Ba2SrCaSe3S (C2/m), C2/m order with 50% unlike pairs by optB88-vdW (remark: doubtful: it includes the strain energy of another functional's geometry) -> formation energy per atom -2.18 eV atom⁻¹
PbCdTeSe (P4/mmm) by PET-OMat-S (machine-learned potential) -> volume per atom 30.0 Å³/atom
copper(I) perrhenate (CuReO₄) (I4₁cd) by r2SCAN -> formation energy per atom -1.43 eV atom⁻¹
MgZn5S6 (C222) by r2SCAN -> lattice parameter a 5.431 Å, unit-cell edge length b 16.30 Å, lattice constant c 5.429 Å, density ρ 3.756 g/cm3, mean nearest-neighbor separation 2.344 Å, shortest Mg–neighbor distance in the first coordination shell 2.421 Å
LaScAl₂O₆ (P-3m1), uniaxial [11-20] strain of +1.5%, laterally clamped by optB88-vdW -> E_strain 1.790 meV atom⁻¹, uniaxial stress (+ tensile, − compressive) 3.078 GPa
PbHfSiO5 (C2/c), +1.5% biaxial strain in the (100) plane by r2SCAN -> lattice parameter a 6.912 Å, unit-cell edge length b 9.341 Å, lattice constant c 7.605 Å, density ρ 7.385 g/cm3, mean nearest-neighbor separation 1.827 Å, shortest O–neighbor distance in the first coordination shell 1.638 Å
FeNi₂Au (R-3m), biaxially strained by +1.5% in the (0001) plane by CHGNet 0.3.0 (machine-learned potential) -> E_strain 4.153 meV atom⁻¹, average in-plane stress (tensile positive) 3.113 GPa
Ca₄N₂Se (Cmcm), P = 20 GPa by r2SCAN50 -> computed direct gap Eg,dir 4.672 eV
HfFe₂Sn₃ (Cmmm) by LAK (remark: doubtful: it includes the strain energy of another functional's geometry) -> formation energy per atom 0.50 eV atom⁻¹
C₆H₄Br₂S (P2₁/c), P = 1 GPa by HSE06+D3 -> longest C–neighbour distance in the first coordination sphere 1.436 Å, relative change in volume ΔV/V0 -8.900 %
Ga₄Fe₄N (I4/mmm) by PBEsol+DMFT -> largest paramagnetic-state d-shell local moment at long times 1.092 μB, largest instantaneous d-shell moment m_inst 1.967 μB, effective mass enhancement 2.233
Rb₂CaPbBr₆ (Fm-3m) by r2SCAN -> formation energy per atom -1.91 eV atom⁻¹
Y2In2Ge2N (I4/mmm) by PET-OMAD-S (machine-learned potential) -> formation energy per atom -0.43 eV atom⁻¹
Sr₂Pd₄ZnGe₃ (P-4m2) by LAK -> density of states N(E) averaged over approximately EF ± 0.2 eV 0.484 states/eV per atom
In₂BiTe (P4/mmm), at the lattice parameters of In₂BiSe by r2SCAN+SOC -> density of states N(E) averaged over approximately EF ± 0.2 eV 0.340 states/eV per atom, average electron speed at the Fermi level 9.409 10⁵ m/s
NiPd₃Au₂Sn₈ (Pm) by r2SCAN -> density of states N(E) averaged over approximately EF ± 0.4 eV 0.350 states/eV per atom
C3Cl3N3 (C2/c), at 4 GPa by DD-r2SCANH -> computed electronic band gap 6.37 eV
La₅KS₈ (I-4) by optB88-vdW -> computed electronic band gap 1.96 eV
Ta₇Ni (I4/mmm), P = 4.5 GPa by PET-MAD-S 1.6 (machine-learned potential) -> volume per atom 16.6 Å³/atom
Nb₁₀Pb₇ (P-31m), biaxially strained by -1.6% in the (0001) plane by r2SCAN -> density of states N(E) averaged over approximately EF ± 0.4 eV 0.615 states/eV per atom, E_strain 6.250 meV atom⁻¹, average in-plane stress (tensile positive) -2.894 GPa
SrMgS₂ (Pmmn) by PBEsol -> directionally averaged hole effective mass (harmonic mean) 0.639 m₀, G_VRH 29.17 GPa, Hill Young's modulus EH 74.56 GPa, Hill-averaged Poisson ratio 0.278, polycrystalline longitudinal sound velocity 5.436 km/s
Pd₂ScTe₃ (P-3m1) by HSE06 -> density of states N(E) averaged over approximately EF ± 0.4 eV 0.410 states/eV per atom
CsRbBa₂P₂ (P-4m2) by MS-B86bl -> electron effective mass 0.30 m₀
Ba2YZrO6 (C2/m) by LDA -> density of states N(E) averaged over approximately EF ± 0.2 eV 1.041 states/eV per atom